Calculated properties

rhombohedral Cs2O(0001) on monoclinic ScNbO4(010)
functional: r2SCAN+rVV10
work of separation per unit area: 0.368 J m-2
minimum interfacial distance: 3.24 angstrom
interfacial dipole energy: -1.63 eV

cubic PrCd(100) on monoclinic Ga2S3(010)
functional: r2SCAN+rVV10
minimum interfacial distance: 2.66 angstrom

monolayer HfSe2 on Au(110)
functional: r2SCAN+rVV10
unrelaxed W_sep: 0.720 J m-2
interfacial spacing: 2.51 angstrom
WF of the contact: 5.02 eV
vacuum level change (sheet-covered minus bare surface): -0.129 eV

rhombohedral LiPb(10-11) on hexagonal Mg(0001)
functional: r2SCAN+rVV10
work of separation per unit area: 1.14 J m-2
minimum interfacial distance: 2.91 angstrom
work function difference (LiPb minus Mg): 0.188 eV

orthorhombic ZrO2(100) on monoclinic BiVO4(010)
functional: r2SCAN+rVV10
work of separation per unit area: 2.21 J m-2
minimum interfacial distance: 2.26 angstrom
interfacial dipole energy: -0.140 eV

cubic NdPdBi(110) on cubic Ge(110)
functional: r2SCAN+rVV10
work of separation per unit area: 1.66 J m-2
minimum interfacial distance: 2.52 angstrom
interfacial dipole energy: -1.14 eV

interface of Ge with AlAs0.1875P0.5625Sb0.25 grown on GaAs(110)
functional: HSE06 + spin-orbit coupling
remark: this method failed a lab check: barrier for electrons
Ec(AlAs0.1875P0.5625Sb0.25) - Ec(Ge): -0.180 eV

tetragonal Cu2ZnSiTe4(103) contacted by hexagonal Zr2InN(0001)
functional: r2SCAN+rVV10 with HSE06 band edges
remark: this method failed a lab check: a barrier's change between two metals on one substrate
n-type Schottky barrier: 0.560 eV
p-type Schottky barrier: 0.319 eV

hexagonal BN(0001) contacted by hexagonal C(0001)
functional: r2SCAN+rVV10 with HSE06 band edges
remark: this method failed a lab check: a barrier's change between two metals on one substrate
n-type Schottky barrier: 3.48 eV
p-type Schottky barrier: 2.03 eV

cubic Cu(111) on orthorhombic SrSn(010)
functional: r2SCAN+rVV10
work of separation per unit area: 1.52 J m-2
minimum interfacial distance: 2.67 angstrom
work function difference (Cu minus SrSn): 2.78 eV

Fm-3m Al(110) on P4132 Mo3Al2C(110)
functional: r2SCAN+rVV10
work of separation per unit area: 3.29 J m-2
minimum interfacial distance: 2.57 angstrom
work function difference (Al minus Mo3Al2C): -0.0300 eV

W(110) (Im-3m) on tetragonal In(110), lattice match 2
functional: r2SCAN+rVV10
work of separation per unit area: 2.79 J m-2
minimum interfacial distance: 2.87 angstrom
work function difference (W minus In): 0.717 eV

tetragonal Sn(110) on monoclinic ZrS3(001)
functional: r2SCAN+rVV10
minimum interfacial distance: 2.65 angstrom
interfacial dipole energy: -0.372 eV

cubic LiH(100)/tetragonal CaHCl(001) heterojunction
functional: r2SCAN+rVV10 with HSE06 band edges
Ev(LiH) - Ev(CaHCl): 2.00 eV
Ec(LiH) - Ec(CaHCl): 1.04 eV

Fm-3m CaF2(111) on F-43m BAs(110)
functional: r2SCAN+rVV10
work of separation per unit area: 0.657 J m-2
minimum interfacial distance: 1.46 angstrom
interfacial dipole energy: -1.46 eV

cubic LiZnN(110) on monoclinic BiScO3(010), lattice match 2
functional: r2SCAN+rVV10
work of separation per unit area: 1.80 J m-2
minimum interfacial distance: 1.79 angstrom

tetragonal HfO2(100) contacted by cubic HfMo2(100)
functional: r2SCAN+rVV10 with HSE06 band edges
remark: this method failed a lab check: a barrier's change between two metals on one substrate
n-type Schottky barrier: 2.08 eV
p-type Schottky barrier: 4.23 eV

Pnnm FeAs2(010) on I-42m Zr3GeO8(101)
functional: r2SCAN+rVV10 with HSE06 band edges
Ev(FeAs2) - Ev(Zr3GeO8): 2.81 eV
Ec(FeAs2) - Ec(Zr3GeO8): -1.58 eV

orthorhombic Rh2O3(100) on monoclinic TaON(100)
functional: r2SCAN+rVV10
work of separation per unit area: 3.06 J m-2
minimum interfacial distance: 1.93 angstrom
interfacial dipole energy: -2.00 eV

tetragonal HfGeO4(112) on tetragonal InGaSb2(100) [zincblende (110)]
functional: r2SCAN+rVV10
work of separation per unit area: 0.927 J m-2
minimum interfacial distance: 1.87 angstrom
interfacial dipole energy: 1.34 eV

hexagonal TaS2(0001) on orthorhombic BiTaO4(010)
functional: r2SCAN+rVV10
minimum interfacial distance: 3.21 angstrom
interfacial dipole energy: 0.749 eV

cubic ZrIr3(100) on tetragonal CdZnTe2(001) [zincblende (100)]
functional: r2SCAN+rVV10
remark: this method failed a lab check: work of separation
work of separation per unit area: 2.51 J m-2

cubic Fe(110) on cubic BP(110), lattice match 2
functional: r2SCAN+rVV10
minimum interfacial distance: 2.01 angstrom
interfacial dipole energy: -0.114 eV

cubic Pt(100) on tetragonal BaTe2(112), lattice match 2
functional: r2SCAN+rVV10
minimum interfacial distance: 2.55 angstrom
interfacial dipole energy: 1.91 eV